First-principles data

Y2Au2Pb (space group P42/mnm), (100) surface, 7.9 Å film / DFT-HSE06 / electron work function: 3.6 eV
Zr5Sn4 (space group P63/mcm) / DFT-r2SCAN / mean density of states in a window of roughly ±0.4 eV centred on E_F: 0.553 states/eV per atom
Hf4SSe6Te (space group P3m1), As substituting for Se (site 6 of 6), 1 in 24 / r2SCAN+D3(BJ)-ATM / ΔE_sub: 2.1 eV
Mg5Zn (space group P-6m2) / MS0 (remark: doubtful: it includes the strain energy of another functional's geometry) / formation enthalpy: 0.0 eV per atom